Ag5 Al3 (Cmmm, no. 65) was studied in GGA-PBEsol, where its V/N equals 16.0 Å^3/atom. Ge6SiC (R3m) (-0.5% uniaxial strain along [0001]) was studied in GGA-PBEsol, where its wavenumber of the lowest-lying optical phonon at the Brillouin zone centre (negative if imaginary) equals 52.74 cm⁻¹. Ba1 Ge2 Si2 (P-3m1, no. 164) was studied in HISS+SOC, where its density of states N(E) averaged over approximately E_F ± 0.2 eV equals 0.235 states/eV per atom. Within MN15-L, Au1 Ga1 S2 (P4_2/m, no. 84) is found to have a calculated direct gap E_g,dir of 3.536 eV. Fe3 Ni2 Ta1 (Fmm2, no. 42) was studied in r²SCAN, where its net spin moment equals 1.40 μB/atom. Within optB86b-vdW, Ba2SnS3 (C2/c) (remark: doubtful: it includes the strain energy of another functional's geometry) is found to have a heat of formation of -1.72 eV atom⁻¹. Within r2SCAN+D4, Ba2 Lu2 O5 (P4/mmm, no. 123) (+3% (001) biaxial strain) is found to have a V/N of 17.7 Å^3/atom. Within HSE, Cu1 Ru2 W1 (Fm-3m, no. 225) is found to have a density of states N(E) averaged over approximately E_F ± 0.2 eV of 0.744 states/eV per atom and a Fermi velocity averaged over the Fermi surface of 3.976 10⁵ m/s. Within LDA, Si1 W1 (P4/nmm, no. 129) (-1% uniaxial deformation along [100]) is found to have a calculated bandgap energy of 0.00 eV. As3 Ga7 N2 P2 (R3m, no. 160) (+1.5% (0001) biaxial strain) was studied in r²SCAN, where its V/N equals 19.1 Å^3/atom. Within r²SCAN, Rb2PdAsP (P21/m) (+2.4% biaxial strain in the (001) plane) (remark: without LO-TO splitting) is found to have a highest Γ-point phonon frequency of 404 cm⁻¹. C1 Re3 (P-6m2, no. 187) was studied in HSE, where its V/N equals 12.2 Å^3/atom.